First-principles data

* slab model of the monoclinic ZrO2 (001) surface (P21/c, free-standing, 6 cation layers), (2×1) surface supercell, unpassivated, 2 La_Zr + 1 V_O per 54 Å², dopants in the central layers: r²SCAN+rVV10 (remark: not checked against measurements; the doped film is only metastable) mean effective co-ordination number of lanthanum 7.15, average bond length d_avg at the La site 2.452 Å, mean net atomic charge of La from Bader analysis 2.17 e, minimum distance between lanthanum atoms 5.01 Å, shortest La–V_O distance 2.22 Å, average bond vector change in regions remote from the dopants 0.15 Å
* a free-standing (0001) film of 7 cation layers cut from wurtzite (P63mc) AlN, 2×2 cell, with 3 × (OH⁻ added on the positive face and H⁺ added on the negative face), doped with 1 La for Al per 33 Å² cell, dopants in the middle layers: r²SCAN+rVV10 (remark: not checked against measurements) mean effective co-ordination number of lanthanum 4.0, average bond length d_avg at the La site 2.239 Å, mean net atomic charge of La from Bader analysis 1.74 e, average bond vector change in regions remote from the dopants 0.03 Å